formula; system; functional; remark; Br 3d5/2 core-level binding energy (CLBE, from the surface's pre-adsorption vacuum level, aligned to one measured peak) [eV]
pristine monoclinic ZrO₂(-111); Br atom (bonded to 2 Zr of the surface) of reacted SiBr4 (split into Br3Si (on O and Zr) and Br (on Zr)), surface coverage 0.75 nm⁻²; HSE06 ΔSCF on r²SCAN+rVV10 geometries; "its lab check passed, but had no case like this; other products may be lower"; 73.42